Crystal; Space group; Method; Superconducting critical temperature Tc (anisotropic Migdal–Eliashberg) [K]; expt.
B1 thorium monoantimonide; -; anisotropic Eliashberg theory in PBEsol; 0.0; -
PtPb2; Pa-3; anisotropic Eliashberg theory in PBEsol; 3.0; -
ullmannite-type PdSbTe; -; anisotropic Eliashberg theory in PBEsol; 0.1; PdSbTe (pyrite type, Pa-3): superconducting temperature = 1.2 K
Li2Zr2P3; R-3m; anisotropic Eliashberg theory in PBEsol; 0.3; -
SrPtSi3; I4mm; anisotropic Eliashberg theory in PBEsol; 0.8; -
TiNb10Cu; P4mm; anisotropic Eliashberg theory in PBEsol; 13.6; -
La4Th; R-3m; anisotropic Eliashberg theory in PBEsol; 6.7; -
orthorhombic CaNbO3; -; anisotropic Eliashberg theory in PBEsol; 0.1; -
Ca2Pd2Cd; Immm; anisotropic Eliashberg theory in PBEsol; 0.0; -
PdAgPb4; I422; anisotropic Eliashberg theory in PBEsol; 1.5; -
Cr3Si-type Nb3Pt; -; anisotropic Eliashberg theory in PBEsol; 18.0; superconducting temperature = 10.9 K (argon arc-melted)
Cu3Au-type La3In; -; anisotropic Eliashberg theory in PBEsol; 11.0; superconducting temperature = 10 K
HfTaMo; Imma; anisotropic Eliashberg theory in PBEsol; 0.7; -
LaCoC2; Amm2; anisotropic Eliashberg theory in PBEsol; 0.0; -
MoCoP2; P63/mmc; anisotropic Eliashberg theory in PBEsol; 1.8; -
HgInPb; P3m1; anisotropic Eliashberg theory in PBEsol; 4.1; -
LaRhH3; Pm-3m; anisotropic Eliashberg theory in PBEsol; 2.1; -
Ti2NbIn; P4/mmm; anisotropic Eliashberg theory in PBEsol; 2.9; -
ZnInGa3; I4mm; anisotropic Eliashberg theory in PBEsol; 3.8; -
Zr2CN; R-3m; anisotropic Eliashberg theory in PBEsol; 1.7; -
rocksalt indium(II) telluride; -; anisotropic Eliashberg theory in PBEsol; 1.7; superconducting temperature = 2.2 K (B1)
ZrTa2NbB4; Pmm2; anisotropic Eliashberg theory in PBEsol; 0.0; -
NbP; P63/mmc; anisotropic Eliashberg theory in PBEsol; 0.1; -
LaRu2P2; I4/mmm; anisotropic Eliashberg theory in PBEsol; 4.2; superconducting temperature = 4.4 K (single crystal, onset, electrical resistivity)
calcium metal; P63/mmc; anisotropic Eliashberg theory in PBEsol; 0.0; -
TiPd2Pt; I4/mmm; anisotropic Eliashberg theory in PBEsol; 0.0; -
K2LiPb6; P-3m1; anisotropic Eliashberg theory in PBEsol; 0.7; -
beta-brass (CuZn); Pm-3m; anisotropic Eliashberg theory in PBEsol; 0.0; -
Ti4Mo3Zn; Im-3m; anisotropic Eliashberg theory in PBEsol; 12.1; -
Ni4PdGaAs; P4/mmm; anisotropic Eliashberg theory in PBEsol; 0.0; -
ordered Ta0.5Nb0.5C; R-3m; anisotropic Eliashberg theory in PBEsol; 8.9; -
cupric sulfide; Cm; anisotropic Eliashberg theory in PBEsol; 0.0; CuS (covellite, P63/mmc): superconducting temperature = 1.6 K (approximate value)